Calculated properties

At the DFT (r2SCAN) level, substitutional N on the O site in amorphous In-Ga-O (In:Ga = 1:1) (O site with d(O–Ga) = 1.83 Å and d(O–In) = 2.11, 2.16 Å in the defect-free cell, ε$_{F}$ at CBM, μ = ½E(N$_{2}$) and ½E(O$_{2}$)) (remark: a learned potential made the glass; not checked against measurements, and a related check on crystals missed; one site in one model) shows a ΔE$_{f}$ (charge +1) of 5.37 eV and a ΔE$_{f}$ (charge -1) of 4.06 eV.